formula  symmetry  case  functional  result
CuPtNi2Al2  Amm2, #38  -  GGA-PBEsol  density of states N(E) averaged over approximately EF ± 0.2 eV 0.434 states/eV per atom
Fe8GaC4  I4/m, #87  keeping the Fe8GaN4 lattice  r²SCAN  net spin moment 1.02 μ_B/atom